First-principles data

compound, case, method, remark, result
"one Mn atom on free-standing pristine monolayer 1H-WSe2, at 6% biaxial tension", -, RPBE on r²SCAN+rVV10 geometries, the same calculation in r2SCAN+rVV10 missed its lab check, "E_ads at the most favorable site, referenced to the isolated atom, positive for binding 1.52 eV; energy of the transition state for crossing the sheet, with the free atom as zero -0.06 eV"
(101)-oriented alpha-cristobalite SiO2 with 4.9 Q3 Si-OH surface sites per nm², "band of the antisymmetric Si-O stretch of O bonded to two Si and Y (one mode per cell) at the reacting site before the step Y-O-H* + HfCl4 → Y-O-HfCl3* + HCl (earlier: YCp3 binds at O-H and loses Cp as CpH, then H2O replaces the grafted group's Cp with OH, releasing CpH (twice)), 1.6 nm² cell", r²SCAN+rVV10, "one OH had gained or lost an atom beforehand, which the equation doesn't show; noisy force constants", "k∥ (Cartesian, interatomic, along the bond) 22.5 eV/Å²; assigned motion's contribution to the vibrational band 66 %"